First-principles data

We ran r2SCAN on Ca2Cu3Si5 (Ibam) and found that its interband ε2 (0.5 eV) is 65, its interband ε2 (0.75 eV) is 29, its interband ε2 (1 eV) is 21, its interband ε2 (1.25 eV) is 15, its interband ε2 (1.5 eV) is 15 and its interband ε2 (2 eV) is 21.
We ran r2SCAN on V6NiRu (Pm-3) and found that its interband ε2 (3 eV) is 20 and its interband ε2 (5 eV) is 9.9.
When Mg4Rh3Au (R-3m) is calculated with r2SCAN, the interband ε2 (0.5 eV) is 21, the interband ε2 (0.75 eV) is 21, the interband ε2 (1 eV) is 25, the interband ε2 (1.25 eV) is 29, the interband ε2 (1.5 eV) is 26 and the interband ε2 (2 eV) is 18.
We ran r2SCAN on SrGa2Sn4 (Cmmm) and found that its interband ε2 (0.5 eV) is 52, its interband ε2 (0.75 eV) is 50, its interband ε2 (1 eV) is 41, its interband ε2 (1.25 eV) is 41, its interband ε2 (1.5 eV) is 39 and its interband ε2 (2 eV) is 29.
When Sn3P4 (C2/m) is calculated with r2SCAN, the interband ε2 (3 eV) is 16 and the interband ε2 (5 eV) is 10.
We ran r2SCAN on Ca5AuIn4 (P4/mmm) and found that its interband ε2 (0.5 eV) is 47, its interband ε2 (0.75 eV) is 23, its interband ε2 (1 eV) is 13, its interband ε2 (1.25 eV) is 14, its interband ε2 (1.5 eV) is 15 and its interband ε2 (2 eV) is 8.8.
When SrMgPd2In4 (Amm2) is calculated with r2SCAN, the interband ε2 (3 eV) is 12 and the interband ε2 (5 eV) is 4.2.
We ran r2SCAN on CaSc (P4/nmm) and found that its interband ε2 (0.5 eV) is 45, its interband ε2 (0.75 eV) is 43, its interband ε2 (1 eV) is 35, its interband ε2 (1.25 eV) is 29, its interband ε2 (1.5 eV) is 21 and its interband ε2 (2 eV) is 10.